crystal, space group, case, method, remark, result
LiNbO3-type lithium tantalate, -, Re_{Li} center, DFT (r2SCAN), this charge state isn't settled, "nearest-neighbor Re-O distance (charge state +6) 1.81 Å; Re off-site displacement, q = +6 0.18 Å; nearest-neighbor Re-O distance (charge state +5) 1.80 Å; Re off-site displacement, q = +5 0.19 Å; nearest-neighbor Re-O distance (charge state +4) 1.89 Å; Re off-site displacement, q = +4 0.19 Å"
ordered PbZr₀.₅Ti₀.₅O₃, R3m, Re_{Ti} center, DD-RSH-CAM, this charge state isn't settled, "nearest-neighbor Re-O distance (charge state +3) 1.79 Å; Re off-site displacement, q = +3 0.11 Å; nearest-neighbor Re-O distance (charge state +2) 1.76 Å; Re off-site displacement, q = +2 0.11 Å; nearest-neighbor Re-O distance (charge state +1) 1.88 Å; Re off-site displacement, q = +1 0.10 Å"
zirconia (ZrO₂), Pca2₁, Re_{Zr} center, DFT (r2SCAN), -, "nearest-neighbor Re-O distance (charge state -5) 2.03 Å; Re off-site displacement, q = -5 0.97 Å"